First-principles data

We ran PBEsol on HSE06 geometries on the Mg–Mg complex (Mg_Al–Mg_Al) in theta-Al₂O₃ (charge 0, spin 1, on the Al site with 6 O at a mean 1.93 Å and the Al site with 6 O at a mean 1.93 Å, about Ci symmetry, nucleus: O with 3 Al at 1.76 to 1.89 Å, 2.95 Å from the atom with the most spin, mean of 2 alike) and found that its ¹⁷O isotropic hyperfine coupling constant is -2.05 MHz, its uniaxial hyperfine constant b of the oxygen-17 nucleus (A∥ = a + 2b) is -3.72 MHz, its ¹⁷O CQ is 2.07 MHz and its spin-up minus spin-down electron count in the atom's Voronoi cell is 0.046 electrons.
We ran HSE06 ΔSCF on r2SCAN geometries on the O atom (of those within 4 Å) whose 1s level changes most at an O vacancy holding one H (charge -1; with two electrons trapped on metals) in a-InGaZnO (In:Ga:Zn = 1:3:6) (remark: not checked against measurements; a learned potential made the glass; some sites may ionize in a larger cell; some sites aren't minima in HSE06; some sites include a lasting rearrangement of the glass; most sites are probably less stable than at charge +1) and found that its 1σ scatter in ΔEB(O 1s) over 31 sites is 0.42 eV.
We ran transition-state theory with Eckart tunneling on ωB97M-V//ωB97X-D3(BJ) on the gas-phase protolysis MoHCl3 + H2 → MoH2Cl2 + HCl (remark: this method missed its lab check on rates) and found that its high-pressure-limit log₁₀(reaction efficiency per collision) at 100 °C is -21.2, its high-pressure-limit log₁₀(reaction efficiency per collision) at 200 °C is -17.3, its high-pressure-limit log₁₀(reaction efficiency per collision) at 300 °C is -14.8 and its high-pressure-limit log₁₀(reaction efficiency per collision) at 400 °C is -13.0.
We ran HSE06 on interstitial H in amorphous In-Sn oxide (In:Sn = 5:1) (mean over samples) (remark: a learned potential made the glass; not checked against measurements; the RPA puts such levels lower in energy; some of its traps are shallow in r2SCAN, and may ionise in a larger cell) and found that its (+1/-1) charge transition level below the conduction band minimum, between the most stable site of each charge state is -1.10 eV.
We ran PBEsol on the band of the umbrella of CH3 bonded to Ga (2 modes per cell) at the reacting site after the step Ga(CH3)3(g) → Ga(CH3)2* + CH3* (at two bonded surface atoms (bare Si and bare Si)) on otherwise H-passivated (110) surface of Si (supercell cross-section 1.3 nm²) (remark: the product may have lower forms) and found that its intensity-weighted mean harmonic frequency is 1150 cm^-1.
When polar orthorhombic (Pca21) HfO2 with Ba on 3.12% of the cation sites and Ta on 6.25% of the cation sites (stress-free, one quasi-random Hf29Ta2BaO64 cell) is calculated with r2SCAN+rVV10, the unit-cell volume per cation site is 33.48 Å3 and the ⟨δ_polar⟩ of the anions from fluorite sites is 0.291 Å.
We ran rev-vdW-DF2 on the band of the antisymmetric Si-O stretch of O bonded to Ru and two Si (one mode per cell) at the reacting site after the step O-Ru(C5H5)* + H2O → O-Ru(OH)* + CpH (earlier: RuCp2 binds at O-H and loses Cp as CpH) on alpha-cristobalite SiO₂ (101) surface carrying 4.9 × 10¹⁴ single silanols/cm² (supercell cross-section 1.6 nm²) (remark: such values missed their lab check in r2SCAN+rVV10; the product may have lower forms) and found that its harmonic frequency ω is 982 cm^-1.
When the reaction Al(N(CH3)3)* → Al* + N(CH3)3* on Al-terminated D023-ZrAl3(110) is calculated with r2SCAN+rVV10//rev-vdW-DF2 (remark: the same calculation in rev-vdW-DF2 missed its lab check), the forward activation barrier from the adsorbed reactant is 0.57 eV.